Computed values

Crystal  Symmetry  System  Method  Remark  Result
gas-phase dissociation PhCOOH → C7H5O (SMILES O=[C]c1ccccc1) + OH  -  parent molecule: benzoic acid  ωB97M-V//ωB97X-D3(BJ)  not checked against measurements  bond dissociation energy at 0 K 4.68 eV
the aqueous cleavage of the Si-Cl bond of SiH(SiH3)2-Cl (a cluster model of silicon after a halogen's etch) by HF  -  3 further explicit waters, etchant at 1 mol/L, associative path  PBE0-D3(BJ)/SMD//B3LYP-D4  this method missed its lab check; the change with temperature is unreliable  log10 of the Eyring rate per bond in s⁻¹ (80 °C, 1 mol/L of etchant) 6.0
aqueous [VO2F3]²⁻  -  trigonal bipyramidal, singlet  B3LYP-D4/C-PCM with no outer waters  -  highest harmonic wavenumber 957 cm-1
Si(100)-(2×1), with one H on each dimer atom  -  reaction Si-H* + SiH(NMe2)3 → Si-SiH(NMe2)2* + HNMe2 (ligand exchange on a hydrogen-ended surface), 1.18 nm² cell  r²SCAN+rVV10  -  zero-point correction to the activation barrier (from the adsorbed state) 0.13 eV; zero-point correction to the transition-state energy (relative to the separated reactants) 0.14 eV; zero-point correction to the adsorption energy before reaction 0.01 eV; zero-point correction to the reaction energy (from the separated reactants to the separated products) 0.06 eV
amorphous SiO2 with 4.1 OH per nm²  -  reaction O-H* + WF6 → O-WF5* + HF, 1.45 nm² cell  rev-vdW-DF2//r²SCAN+rVV10  r2SCAN+rVV10 missed its lab check on barriers; one patch of a glass that a learned potential made; the slab has a lower form  activation barrier (from the adsorbed state) 0.63 eV; transition-state energy (relative to the separated reactants) 0.20 eV
single Rh adatom at a B-type step on Rh(111)  -  -  GGA-PBEsol  the same calculation in r2SCAN+rVV10 missed its lab check on metal adatoms  adsorption energy at the step's foot, from the free atom (negative if bound) -6.023 eV
Al3Ni  #62  stoichiometric crystal  r²SCAN + transition-state theory with r²SCAN vibrations  this method missed its lab check on diffusion in compounds; leaves out a mechanism that could be faster; a lower path may exist  Arrhenius activation energy at 300 °C of the net-transport (not tracer) diffusivity of Ni (along a) 2.56 eV; log10 of the net-transport (not tracer) diffusivity of Ni in cm²/s at 100 °C (along a) -35.1; log10 of the net-transport (not tracer) diffusivity of Ni in cm²/s at 300 °C (along a) -23.0; log10 of the net-transport (not tracer) diffusivity of Ni in cm²/s at 400 °C (along a) -19.7; prefactor of the net-transport (not tracer) diffusivity of Ni (along a) 0.3 cm²/s; activation volume of the net-transport (not tracer) diffusivity of Ni (along a) 0.27 atomic volumes
β-N4Si3  -  point defect As_N, charge -1, spin 1/2, on the N site with 3 Si at a mean 1.74 Å, about C1 symmetry, nucleus: Si with 4 N at 1.72 to 1.80 Å and 1 Si at 2.44 Å, 2.44 Å from the atom with the most spin  r²SCAN on HSE06 geometries  this charge is never the stable one  net spin on the atom (in its Voronoi cell) 0.175 electrons
adsorbate-free In2O3(111) (bixbyite)  -  reaction In* + 3 Hhfac(g) → In vacancy holding 3 H + In(hfac)3(g) at a top In atom (originally bonded to 5 O), 1.78 nm² cell  HSE06-D3(BJ)//r²SCAN+rVV10  r2SCAN+rVV10 missed its lab check on which materials etch  overall reaction energy per atom removed -1.24 eV
WSe2 (5 ML, layer sequence AbA BaB AbA BaB AbA)  -  sites lettered from the bottom, anions in capitals  optB86b-vdW  not checked against measurements  mean electrostatic potential at layer 2's atoms minus layer 1's (from the bottom) 8.8 mV; mean electrostatic potential at layer 3's atoms minus layer 2's (from the bottom) 0.0 mV; mean electrostatic potential at layer 4's atoms minus layer 3's (from the bottom) 0.0 mV; mean electrostatic potential at layer 5's atoms minus layer 4's (from the bottom) -8.8 mV
gas-phase reaction CH2CHCCH → CH2CCCH + H  -  -  r²SCAN-D4//PBE0-D3(BJ)  -  reaction enthalpy at 298 K 378.8 kJ/mol
missing O atom near the interface of amorphous SiO2 with amorphous InGaZnO4, atomistic model 2  -  3.4 Å into the amorphous InGaZnO4 from interface 2, total charge +2, reaction: H in the O vacancy + H on a nearby anion → the vacancy + H2  HISS  one path at one site in one model; the end is hardly a minimum; more than one step, with one saddle converged; the products have a lower arrangement; not checked against measurements  reverse barrier 0.01 eV
amorphous gallium zinc oxide with an atomic Ga:Zn ratio of 5:1  -  O atom (bonded to 2 Ga and 1 Zn; 2.77 Å from the defect) at an O vacancy (charge 0; the missing O was bonded to 2 Ga and 2 Zn; nearest metals Zn at 1.6 Å, Ga at 1.6 Å, Zn at 2.2 Å, Ga at 2.3 Å and Ga at 3.2 Å)  r²SCAN  not checked against measurements; a learned potential made the glass; with the core hole its sign may differ  initial-state O 1s binding-energy shift (relative to its element's mean in the defect-free film) 0.37 eV; initial-state O 1s binding-energy shift (relative to the same atom without the defect) -0.03 eV
surface decomposition of SiFN(CH3)2* to SiN(CH3)2* + F* on the Si termination of TiSi2(111) in the C54 phase  -  -  r²SCAN+rVV10//rev-vdW-DF2  the same calculation in rev-vdW-DF2 missed its lab check  activation barrier from the adsorbed reactant 0.89 eV
CC(O)O* → CO2* + C* on Mo(321)  -  -  RPBE//rev-vdW-DF2  not checked against measurements  reaction energy (each species adsorbed separately) 0.08 eV
gas-phase dissociation W(NtBu)2⁻ → W(NtBu) + NtBu⁻  -  -  ωB97M-V//ωB97X-D3(BJ)  not checked against measurements  dissociation energy at 0 K 6.24 eV